Simulation summary

cotunnite-type ThO2 by r2SCAN, of the electrons alone, at long wavelengths → optical index n 2.237, linear birefringence 0.037 [experiment: ThO2 (thorianite, Fm-3m): refractive index = 2.2 (at 589 nm)]
Be(N3)Cl in #13 by r2SCAN, of the electrons alone, at long wavelengths → optical index n 1.680, linear birefringence 0.291
Bi2CdS4 in #12 by r2SCAN, of the electrons alone, at long wavelengths → optical index n 3.095, linear birefringence 0.389
Ag3Ir(CN)6 in #162 by r2SCAN, of the electrons alone, at long wavelengths → optical index n 1.798, linear birefringence 0.170
KTl(CN)4 in #65 by r2SCAN, of the electrons alone, at long wavelengths → optical index n 1.491, linear birefringence 0.042
BiInMoO6 in Pca21 by r2SCAN, of the electrons alone, at long wavelengths → optical index n 2.319, linear birefringence 0.097
KNO3 in #186 by r2SCAN, of the electrons alone, at long wavelengths → optical index n 1.440, linear birefringence 0.162 [experiment: KNO3 (Pnma): refractive index = 1.335 (at 589 nm, lower of two listed indices); KNO3 (orthorhombic nitre, Pnma): size of the birefringence = 0.17 (at 589 nm)]
ordered ZnTe0.5S0.5 in #122 by r2SCAN, of the electrons alone, at long wavelengths → optical index n 2.604, linear birefringence 0.019
BCN in #156 by r2SCAN, of the electrons alone → optical index n 2.228, linear birefringence 0.037
FeSeS in Pmn21 by r2SCAN, of the electrons alone → optical index n 4.112, linear birefringence 0.472
NaPbF3 in #173 by r2SCAN, of the electrons alone, at long wavelengths → optical index n 1.611, linear birefringence 0.001
ZnPt(CN)4 in #132 by r2SCAN, of the electrons alone, at long wavelengths → optical index n 1.636, linear birefringence 0.131
LiNbO3-type MgTiO3 by r2SCAN, of the electrons alone, at long wavelengths → optical index n 2.166, linear birefringence 0.113 [experiment: MgTiO3 (geikielite (hexagonal), R-3): refractive index = 2.19 (mean index)]
KSn2F5 in #143 by r2SCAN, of the electrons alone, at long wavelengths → optical index n 1.719, linear birefringence 0.108
Li2HF in Pmc21 by r2SCAN, of the electrons alone, at long wavelengths → optical index n 1.510, linear birefringence 0.028
ScNbO4 in I41/amd by r2SCAN, of the electrons alone, at long wavelengths → optical index n 2.087, linear birefringence 0.081